DFT results

We ran r2SCAN on Al substituting for Mo at the coincidence interface of tetragonal MoSi2(110) with O-terminated α-quartz SiO2(0001) (most stable site, one solute atom per 1.59 nm², matched at 9:7 surface cells, rotated by 19°, SiO2 strained by 4.4% and 4%) (remark: an idealized interface, with no sites tried inside the SiO2; the partner has distorted) and found that its r_min(Al–O) measured from the solute is 1.73 Å, its QTAIM charge of the Al solute is 2.14 e and its V_Voronoi of the Al solute is 17.1 Å3.